First-principles data

At the DFT-PBE level, CoRu2Ni2Si10 [Imm2] shows a mean distance from Ru to its 8 nearest neighbours of 2.446 Å.